optB88-vdW//rev-vdW-DF2 gives bromine transfer to the surface (TiBr4* → TiBr3* + Br*) on Al-terminated Al3Ti(110) with an initial Al adatom density of 17.1 nm⁻² (1.4 nm² surface supercell) (remark: the same calculation in rev-vdW-DF2 missed its lab check on clean surfaces' barriers; DFT didn't follow the whole path; it binds differently on the clean surface; the clean surface's value is doubtful) an ETS(covered) − ETS(clean), both relative to the gas phase of 1.29 eV.
optB88-vdW//rev-vdW-DF2 gives splitting of Mo(PF3)6* into Mo(PF3)5* and PF3* on the (110) face of molybdenum with preadsorbed oxygen at 6.8 × 10¹⁴ cm⁻² (1.75 nm² surface supercell) (remark: the same calculation in rev-vdW-DF2 missed its lab check on clean surfaces' barriers; the clean surface's cell may differ in width; the clean surface's value is doubtful) an ETS(covered) − ETS(clean), both relative to the gas phase of 0.17 eV.
RPBE//rev-vdW-DF2 gives the reaction Ru(EtCp)(dmpd)* → Ru(cyclo[C(CHCH3)CHCHCHCH])(dmpd)* + H* on Ru(0001) precovered with 7.5 CO per nm² (1.59 nm² cell, dmpd: 2,4-dimethylpentadienyl) an ETS(covered) − ETS(clean), both relative to the gas phase of 1.40 eV.
r2SCAN+rVV10//rev-vdW-DF2 predicts that the reaction IrCp(CO)2* → Ir(CO)2* + (Cp)* on Ir(211) precovered with 7.7 NH per nm² (1.82 nm² surface supercell) (remark: the same calculation in rev-vdW-DF2 missed its lab check on clean surfaces' barriers; the barrier may be too high, as the path starts above the reactants' lowest state; the clean surface's value is doubtful) has an ETS(covered) − ETS(clean), both relative to the gas phase of 2.62 eV.
optB88-vdW//rev-vdW-DF2 gives the reaction CH3OH* → CH3O* + H* on Rh(211) precovered with 1.7 hfac per nm² (1.78 nm² cell, hfac: hexafluoroacetylacetonate) (remark: the same calculation in rev-vdW-DF2 missed its lab check on clean surfaces' barriers; the layer has a lower arrangement that the search missed; the search may have missed a lower arrangement of the layer; the clean surface's cell may differ in width) an ETS(covered) − ETS(clean), both relative to the gas phase of 0.05 eV.
r2SCAN+rVV10//rev-vdW-DF2 gives the reaction AlCl3* → AlCl2* + Cl* on Al-terminated RuAl(100) precovered with 2.5 Me-amd per nm² (1.61 nm² cell, Me-amd: N,N'-dimethylacetamidinate) (remark: the same calculation in rev-vdW-DF2 missed its lab check on clean surfaces' barriers; the barrier may be too high, as the path starts above the reactants' lowest state; the saddle has no imaginary mode on a rigid slab; the clean surface's cell may differ in width; the clean surface's value is doubtful) an ETS(covered) − ETS(clean), both relative to the gas phase of -0.03 eV.
r2SCAN+rVV10//rev-vdW-DF2 predicts that the reaction Ti(C6H6)2* → Ti(cyclo[CCHCHCHCHCH])(C6H6)* + H* on Si-terminated C54-TiSi2(111) precovered with 5.5 I per nm² (1.82 nm² surface supercell) (remark: the same calculation in rev-vdW-DF2 missed its lab check on clean surfaces' barriers; the barrier may be too low, as DFT didn't follow the whole path; it binds differently on the clean surface) has an ETS(covered) − ETS(clean), both relative to the gas phase of 0.03 eV.
RPBE//rev-vdW-DF2 predicts that the surface reaction SiH4* → SiH3* + H* on CoSi (100), Co/Si-terminated, carrying 1.9 EtCp per nm² beforehand (1.56 nm² surface supercell) (remark: the saddle has no imaginary mode on a rigid slab; the saddle is mainly another motion than the bond's breaking; the clean surface's value is doubtful; the clean surface's cell may differ in width) has an ETS(covered) − ETS(clean), both relative to the gas phase of -0.02 eV.
rev-vdW-DF2 predicts that the reaction OH* → H* + O* on Ru/Si-terminated CsCl-type RuSi(110) precovered with 10.3 O per nm² (0.97 nm² cell) (remark: this method missed its lab check on clean surfaces' barriers; the layer has a lower arrangement that the search missed; the surface itself rearranges; counts from the reactant's rearranged layer; may include a further rebuilding of the surface; the barrier may be too low, as DFT didn't follow the whole path) has an ETS(covered) − ETS(clean), both relative to the gas phase of -0.42 eV.
RPBE//rev-vdW-DF2 predicts that the reaction SiH2Cl2* → SiHCl2* + H* on Si-terminated PtSi(011) (axes b < a < c) precovered with 6.3 Cl per nm² (1.58 nm² cell) (remark: the surface itself rearranges; it binds differently on the clean surface) has an ETS(covered) − ETS(clean), both relative to the gas phase of 1.45 eV.
optB88-vdW//rev-vdW-DF2 gives the reaction MoH2Cp2* → MoHCp2* + H* on Si-terminated tetragonal MoSi2(112) precovered with 3.0 (Cp) per nm² (1.65 nm² cell) (remark: the same calculation in rev-vdW-DF2 missed its lab check on clean surfaces' barriers; the search may have missed a lower arrangement of the layer; it binds differently on the clean surface) an ETS(covered) − ETS(clean), both relative to the gas phase of 0.52 eV.
rev-vdW-DF2 gives the reaction Ni(dmap)2* → Ni(CH3N(CH3)CHCH(CH3)O)(dmap)* + H* on Ni/Si-terminated NiSi(111) precovered with 3.9 CH3 per nm² (1.54 nm² cell, dmap: 1-dimethylamino-2-propoxide) (remark: this method missed its lab check on clean surfaces' barriers; the layer rearranges into a higher form than its reference, and a lower one may exist; the clean surface was searched harder than the layer) an ETS(covered) − ETS(clean), both relative to the gas phase of 2.06 eV.
optB88-vdW//rev-vdW-DF2 predicts that hydrogen transfer to the surface (SiH2Cl2* → SiHCl2* + H*) on Si-terminated NbSi2(10-12) with an initial Si adatom density of 13.7 nm⁻² (1.53 nm² surface supercell) (remark: the same calculation in rev-vdW-DF2 missed its lab check on clean surfaces' barriers; the layer has a lower arrangement that the search missed; the surface itself rearranges; it binds differently on the clean surface) has an ETS(covered) − ETS(clean), both relative to the gas phase of 0.87 eV.
r2SCAN+rVV10//rev-vdW-DF2 gives SiH2I2* → SiHI2* + H* on Br-precovered, Si-terminated tetragonal WSi2(112) (6.4 Br/nm²) (1.24 nm² surface supercell) (remark: the same calculation in rev-vdW-DF2 missed its lab check on clean surfaces' barriers; the layer has a lower arrangement that the search missed; the surface itself rearranges; the layer rearranges into a higher form than its reference, and a lower one may exist; it binds differently on the clean surface) an ETS(covered) − ETS(clean), both relative to the gas phase of 1.78 eV.
rev-vdW-DF2 gives the Si2H6* → 2SiH3* step on Si-terminated Mo3Si(110) + 5.9 I/nm² (1.35 nm² surface supercell) (remark: this method missed its lab check on clean surfaces' barriers; the layer rearranges into a higher form than its reference, and a lower one may exist; it binds differently on the clean surface; the clean surface's value is doubtful) an ETS(covered) − ETS(clean), both relative to the gas phase of 3.08 eV.
optB88-vdW//rev-vdW-DF2 predicts that SiHCl3* → SiHCl2* + Cl* on CoSi2(111), Si-terminated, 1.3 iPr-amd nm⁻² precoverage (1.49 nm² cell, iPr-amd: N,N'-diisopropylacetamidinate) (remark: the same calculation in rev-vdW-DF2 missed its lab check on clean surfaces' barriers; the clean surface's cell may differ in width; it binds differently on the clean surface) has an ETS(covered) − ETS(clean), both relative to the gas phase of -0.16 eV.